Calculated properties

Crystal & Space group & System & Functional & Result \\
\hline
NNbTa & Cm & +1.6% [100] uniaxial strain, lateral dimensions fixed & DFT-r2SCAN & electronic density of states near the Fermi level (within about 0.2 eV) 0.350 states/eV per atom; strain energy Es 4.767 meV per atom; uniaxial stress (tension positive) 7.271 GPa \\
ordered SrZr0.5Hf0.5O3 & Amm2 & external pressure of 6 GPa & DFT-PBE & lattice constant a 8.214 Å; lattice parameter b 5.807 Å; unit-cell edge length c 5.818 Å; crystal density 6.473 g cm⁻³; average nearest-neighbour interatomic distance 2.181 Å; shortest O nearest-neighbour distance 2.033 Å \\